First-principles data

Task: estimate the r2SCAN+rVV10 result for Li3TlMgTe3 (space group Pmm2) (no spin).
Answer: density 4.77 g/cc and cohesion energy 2.99 eV per atom